First-principles data

SO2 adsorbed on the clean m-ZrO2(-111) surface, non-dissociative adsorption, θ = 0.75 nm⁻²
functional: r²SCAN+rVV10
shortest bond from adsorbate O to surface Zr: 2.21 Å
shortest bond from adsorbate S to surface O: 1.60 Å
largest change in S-O bond length on adsorption: 0.089 Å